Calculations on the aqueous cleavage of the Sn-O bond of Sn(OH)3-OSn(OH)2CH3 (a cluster model of a tin-oxo resist) by HF2⁻ (3 further explicit waters, etchant at 1 mol/L, a second alternative to the lowest path found, a path on which the metal first binds the new group) with LC-ωPBE-D3(BJ)/SMD//B3LYP-D4 (remark: this method missed its lab check; the metal has fewer neighbors than in many solids, so may react far more easily than its film; the metal may hold too few waters; ωB97M-V's barriers on metals are below measured ones; forms with a further bridge, which can be much lower, were left out) yield an activation free energy at 25 °C (largest rise from the reactants or any earlier minimum) of 53.2 kJ/mol.
With PBE0-D3(BJ) on r2SCAN+rVV10 geometries, we obtain for the reaction Ti-O + H2O → Ti-OH + H-O of one molecule with one Ti-O bond in amorphous TiSi2O6 (at one 1.79 Å bond picked as typical, with the attacked Ti bonded to 4 O, and the leaving O to 1 Si and 1 Ti at an angle of 165° to the bond) (remark: barely checked against measurements; a learned potential made the glass; other bonds change too; probably about 0.2 eV too low, to judge by coupled cluster on molecules; the search is unsure in glasses with a metal; the attacked bond doesn't fully break; counted from a lower form of the glass) a TS energy (relative to the isolated molecule and bare glass) of 0.52 eV.
With optB88-vdW//rev-vdW-DF2, we obtain for the reaction AlCl3* → AlCl2* + Cl* on Al/Ir-terminated IrAl(110) (remark: this method puts whole depositions too far uphill) a reaction energy at infinite separation of the adsorbed species of 0.02 eV.
Calculations on interstitial Si in 4H-SiC [P63mc] (4H polytype, charge +3, spin 1/2, about C3v symmetry, nucleus: Si with 3 C at 1.83 Å and 6 Si at 2.36 to 2.37 Å, part of the defect and with the most spin) with PBEsol on HSE06 geometries (remark: this charge is never the stable one; the isotropic part lacks core polarization) yield a ²⁹Si Fermi contact term of -965 MHz and a b(²⁹Si) (A∥ = a + 2b) of -33.6 MHz.
Calculations on the gas-phase reaction Mo(N(CH3)2)4 → Mo(CH3NCH2)(N(CH3)2)2 + HN(CH3)2 with r2SCAN-D4//PBE0-D3(BJ) (remark: the same calculation in ωB97M-V missed its lab check on main-group barriers; the products need a change of spin) yield an Eyring activation enthalpy at 298 K (single step) of 164.4 kJ/mol.
Calculations on MnP-type PdSi with DFT (r2SCAN) (remark: not checked against measurements) yield a ballistic conductance per unit area across the (111) plane of 0.549 ×10¹⁵ S/m² and a ⟨G/A⟩ in the ballistic limit, averaged over all plane normals of 0.544 ×10¹⁵ S/m².
With ωB97M-V//ωB97X-D3(BJ), we obtain for gaseous Sn(SH)3 (name: tris(sulfanyl)tin) a S(3p) character of the hole left by vertical ionisation of 48 %, a Sn(5p) character of the hole left by vertical ionisation of 27 %, a Sn(5s) character of the hole left by vertical ionisation of 21 % and an rms radius of the orbital vacated by ionization without geometry relaxation of 2.3 Å.
With r2SCAN+rVV10, we obtain for polar o-HfO2 co-doped on the cation sublattice with Al (6.25%) and Ta (6.25%) (stress-free, one quasi-random Hf28Al2Ta2O64 cell, single domain, axis 1 the long one and 3 along the polarization as counted from fluorite) (remark: not checked against measurements) an elastic constant C44 of 93 GPa, an elastic constant C55 of 85 GPa and an elastic constant C66 of 126 GPa.
Calculations on the gas-phase ion-pair formation e⁻ + SnCl3(NiPr2) → SnCl3⁻ + NiPr2⁺ (rearranged) + e⁻ with r2SCAN-D4//ωB97X-D3(BJ) (remark: not checked against measurements) yield a reaction threshold energy from thermochemistry at 0 K of 3.48 eV.
Calculations on a substitutional Cu impurity in cubic diamond (C) (charge -2, spin 1/2, about Cs symmetry, nucleus: Cu with 6 C at 1.78 to 2.49 Å, part of the defect and with the most spin) with PBEsol on HSE06 geometries (remark: transition-metal guests' couplings missed their lab check; much of the isotropic part may be the PAW potential's error; the orbital term is left out, and may be large) yield a copper-63 isotropic hyperfine parameter of -16.6 MHz.
Calculations on the dipolar dissociation (DD) channel e⁻ + SbOBr2 → Br⁻ + [SbOBr]⁺ + e⁻ (gas phase) with CCSD(T)//ωB97X-D3(BJ) (remark: not checked against measurements) yield a reaction threshold energy from thermochemistry at 0 K of 7.65 eV.
Calculations on an O atom (bonded to 2 In and 2 Zn at 1.96 to 2.29 Å) in amorphous indium gallium zinc oxide with an atomic ratio of In:Ga:Zn = 1:1:2 (defect-free, quenched sample 5) with LAK on r2SCAN geometries (remark: such values missed their lab check; a learned potential made the glass) yield an oxygen-17 quadrupolar coupling C_Q of 1.26 MHz.
Calculations on a C dopant on an O site paired with a C dopant on an O site in bixbyite In2O3 [Ia-3] (charge +4, C1 symmetry, local vibrational mode: the 3rd highest of 6 found about its light atoms) with DFT (r2SCAN) (remark: further local modes may be missing) yield a fraction of the mode's kinetic energy on an O atom 1.34 Å from the defect's C (larger fraction of 2 such atoms) of 0.34, a fraction of the mode's kinetic energy on an O atom 1.34 Å from the defect's C (smaller fraction of 2 such atoms) of 0.31, a kinetic energy distribution (KED) fraction for the defect C atom that is nearest to C of 0.29, a mode KE fraction carried by the defect C closest to O of 0.05 and an angle of the motion from a ⟨111⟩ direction (for the defect's C nearest to C) of 18 degrees.
Calculations on NbNiTe5 [Cmcm] (r2SCAN structure, axes a < b < c) with HSE06 + Boltzmann transport with a constant mean free path (remark: the same calculation in r2SCAN missed its lab check; without dispersion, so weakly bound layers or chains may lie too far apart; a component's sign depends on the scattering that is assumed; so anisotropic that a polycrystal's value can lie far from the mean) yield an ordinary Hall coefficient R_0 at 295 K in a weak field parallel to a (negative for electron-like carriers) of -36.5 ×10⁻¹⁰ m³/C, an ordinary Hall effect (OHE) coefficient in a weak b-axis magnetic field at 295 K (negative for electrons) of 4.03 ×10⁻¹⁰ m³/C, an ordinary Hall resistivity per unit field ρ_H/B at 295 K for weak B along c (negative for electron-like conduction) of 3.60 ×10⁻¹⁰ m³/C and a direction-averaged initial slope dρ_H/dB of the ordinary Hall resistivity at 295 K (negative if electron-like) of -9.62 ×10⁻¹⁰ m³/C.
Calculations on an O atom (neighbours Ga at 1.94 Å (which has 5 O), In at 2.08 Å (4 O), In at 2.19 Å (6 O); 3.5 Å from the defect) at an O vacancy (charge 0; the missing O was bonded to 2 In and 2 Ga; nearest metals Ga at 1.7 Å, In at 1.8 Å, In at 2.4 Å, Ga at 2.5 Å and In at 3.3 Å) in low-density a-InGaZnO4 model with ρ = 5.53 g·cm⁻³ with DFT (r2SCAN) (remark: not checked against measurements; a learned potential made the glass; with the core hole its sign may differ) yield an initial-state O 1s core-level binding energy shift relative to the O average in the defect-free film of -0.28 eV and an initial-state O 1s core-level binding energy shift relative to the same atom in the defect-free structure of -0.61 eV.
With TASK, we obtain for a vacant O site with 2 N occupying 2 adjacent O sites, near the amorphous Al2O3/amorphous InGaZnO4 interface (5.1 Å into the amorphous Al2O3 from interface 1) (remark: one site in one model; a metastable level in HSE06; the glass itself may hold the carrier; the defect moves or rebonds away from this site; includes a wider rearrangement of the stack; the same calculation in HSE06 missed its lab check) an E_t − E_v (+2/+1), a-InGaZnO4 of 0.90 eV.